Ga vacancy near the interface of Al2O3 on GaN(0001), 6.1 Å into the GaN from interface 1, the Ga face, (0001), of GaN against Al2O3, at a site bonded to 4 N | HISS (remark: one site in one model; shallow levels aren't counted; the defect moves or rebonds away from this site; a broken-symmetry spin state) | stable charge with the Fermi level at the VBM of GaN: 4 e | stable charge with the Fermi level at the CBM of GaN: -3 e
oxygen vacancy near the SiO₂/GaN(11̄00) interface, 0.7 Å into the amorphous SiO2 from interface 2, at a site bonded to 1 Ga + 1 Si | r2SCAN meta-GGA (remark: one site in one model; shallow levels aren't counted) | stable charge with the Fermi level at the VBM of GaN: 2 e | stable charge with the Fermi level at the CBM of GaN: 0.00 e
V_N near the Si₃N₄/GaN interface on the polar faces of GaN, 1.4 Å into the amorphous Si3N4 from interface 2, the N face, (000-1), of GaN against Si3N4, at a site bonded to 3 Si | HISS (remark: one site in one model; shallow levels aren't counted) | stable charge with the Fermi level at the VBM of GaN: 1 e | stable charge with the Fermi level at the CBM of GaN: -1 e